Compound & Symmetry & Method & Remark & Energy of mixing ΔE_mix (reference states: NbNiGe and WNiGe, both in space group Pnma) [meV per atom] \\
\hline
NbW3Ni4Ge4 & Pm & WC & doubtful: it includes the strain energy of another functional's geometry & -9.271 \\